Calculated properties

Calculations on AgReCl6 (C2/m) with r2SCAN+rVV10 shifted to the HSE06 gap yield a calculated absorption threshold measured from the band-gap energy of 0.11 eV, a direct absorption edge (α = 10 μm⁻¹) of 1.09 eV, a direct-transition absorption coefficient α(589 nm) of 5.3 per μm and an ideal solar cell efficiency for a 0.5 μm thick absorber with direct absorption only of 25.7 %.